DFT-HSE06 predicts that LiCuIn4AsPS4 [Pmn21] (remark: doubtful: it includes the strain energy of another functional's geometry) has an energy of mixing from LiCuIn4As2S4 and LiCuIn4P2S4 in the Pmn21 structure of 1.224 meV/atom.